Computed values

Task: estimate the RPBE result for a Ru adatom on Ni(111).
Answer: distance to the closest Ni atom at the energetically most favorable site 2.35 Å, had at the global-minimum site (zero at the clean surface's outermost atom) 1.81 Å, Bader charge in the most favourable adsorption site 0.05 e, magnitude of the Hirshfeld atomic spin population N↑ − N↓ of the adatom at the minimum-energy site 2.44 μB and E(hcp) − E(fcc) -0.027 eV